First-principles data

crystal, symmetry, functional, remark, net magnetic moment [μB/atom]
NaFeCuAsTe, P3m1, r2SCAN, -, 0.00
In2Sn2O5, C2/c, r²SCAN+rVV10, -, 0.00
CuMnOSe, Pmmn, r2SCAN, the magnetic order is undecided, 0.00
CaY3H6, R-3m, r2SCAN, -, 0.00
YMn4Al8, I4/mmm, r2SCAN, -, 0.00
Co2Sb2O5, P-1, r²SCAN+U+rVV10, the magnetic order is undecided, 0.08
BiFeInTe4, P21/c, r²SCAN+rVV10, -, 0.00
CsTlI2Br2, Pnna, HSE06, -, 0.00
MnFe4N5, I4/m, r2SCAN, -, 0.00
ordered Ga0.25Al0.75N, Pm, HSE06, -, 0.00
vanadyl arsenate (VO(AsO4)), Pnma, r2SCAN, -, 0.00
Ba7Gd3Y3PtTe12, R3, r2SCAN, the magnetic order is undecided, 0.27